{"formula": "(10-10) hexagonal Nb2IrAl3 surface", "sg": "P63/mmc", "case": "8.9 Å thick layer", "xc": "MS0", "mean density of states in a window of roughly ±0.2 eV centred on EF [states/eV per atom]": 0.459}
{"formula": "tetragonal HoCuAs2", "sg": "P4/nmm", "xc": "HSE12s", "mean density of states in a window of roughly ±0.2 eV centred on EF [states/eV per atom]": 0.176, "spin polarization around the Fermi energy [%]": 5.22, "maximum local spin moment [Bohr magnetons]": 4.036}
{"formula": "cubic Nb2VW", "sg": "Fm-3m", "xc": "DFT-r2SCAN", "mean density of states in a window of roughly ±0.2 eV centred on EF [states/eV per atom]": 1.243, "⟨vF⟩ [10⁵ m/s]": 5.143}
{"formula": "(110) cubic Mn2FeSn surface", "sg": "F-43m", "case": "8.4 Å thick layer", "xc": "DFT-PBEsol", "mean density of states in a window of roughly ±0.2 eV centred on EF [states/eV per atom]": 0.980, "spin polarization around the Fermi energy [%]": -2.87, "maximum local spin moment [Bohr magnetons]": 3.541}
{"formula": "Pd2Ni", "sg": "I4/mmm", "case": "(001) surface, 16.3 Å film", "xc": "PBEsol+SOC", "mean density of states in a window of roughly ±0.2 eV centred on EF [states/eV per atom]": 1.519, "maximum local spin moment [Bohr magnetons]": 0.869, "highest atom-resolved orbital moment mL in absolute value [Bohr magnetons]": 0.087}
{"formula": "L10 FeNi", "sg": "P4/mmm", "case": "(110) surface, 5.2 Å film", "xc": "PBEsol+SOC", "mean density of states in a window of roughly ±0.2 eV centred on EF [states/eV per atom]": 1.066, "maximum local spin moment [Bohr magnetons]": 2.921, "highest atom-resolved orbital moment mL in absolute value [Bohr magnetons]": 0.069}
{"formula": "(10-11) rhombohedral Ir2PdSn4 surface", "sg": "R-3m", "case": "3.6 Å thick layer", "xc": "DFT-HSE06", "mean density of states in a window of roughly ±0.2 eV centred on EF [states/eV per atom]": 0.586}
{"formula": "NiCuIn4", "case": "(101) slab, slab thickness ca. 7 Å, Miller indices {111} in the underlying cubic lattice, Al substitution at the outermost In positions", "xc": "HISS", "mean density of states in a window of roughly ±0.2 eV centred on EF [states/eV per atom]": 0.223}
{"formula": "(010) orthorhombic VCr surface", "sg": "Cmmm", "case": "10.4 Å thick layer", "xc": "DFT-r2SCAN", "mean density of states in a window of roughly ±0.2 eV centred on EF [states/eV per atom]": 0.930}
{"formula": "Ni2Sn3", "case": "(0001) slab, ~12 Å thick", "xc": "DFT (LDA)", "remark": "doubtful", "mean density of states in a window of roughly ±0.2 eV centred on EF [states/eV per atom]": 0.500}
{"formula": "(010) orthorhombic ScRh6Ga5 surface", "sg": "Cmmm", "case": "19.2 Å thick layer", "xc": "DFT (LDA)", "mean density of states in a window of roughly ±0.2 eV centred on EF [states/eV per atom]": 0.345}
{"formula": "MoP", "sg": "I41md", "case": "(110) surface, 5.6 Å film", "xc": "DFT-HSE06", "mean density of states in a window of roughly ±0.2 eV centred on EF [states/eV per atom]": 0.731}